1. La2Ni3PtSi2Ge2 in I212121: DFT-LDA (remark: doubtful: it includes the strain energy of another functional's geometry) energy of mixing from La2Ni3PtGe4 and La2Ni3PtSi4 in the P-4m2 structure 2.968 meV/atom